Pd impurity at the Σ5 (210)[001] symmetric tilt grain boundary in face-centered cubic Rh (Rh-site substitution at the site of greatest compression, GB area per solute 0.81 nm²) was studied in r²SCAN (remark: this method missed its lab check), where its segregation energy from a substitutional site in bulk Rh (negative if bound) equals 0.00 eV.

Ta at the Rh(111)/β-Si3N4(0001) coincidence interface (on the highest-compression Rh site, 1 solute per 1.56 nm², 25:3 surface-cell ratio, 30° in-plane rotation, Si3N4 under 2% and 2% strain) was studied in r²SCAN (remark: not checked against measurements; an idealized interface, with no sites tried inside the Si3N4), where its segregation energy from a substitutional site in bulk Rh (negative if bound) equals -0.13 eV.

Within r²SCAN, Mn segregated to the coincidence interface between Rh(111) and TiN(001) (1 solute per 1.00 nm², 16:11 surface unit cell match, twist angle 4.3°, TiN strain 2.4% and -0.8%) (remark: not checked against measurements; an idealized interface, with no sites tried inside the TiN) is found to have a segregation energy from a substitutional site in bulk Rh (negative if bound) (most stable site) of -0.12 eV.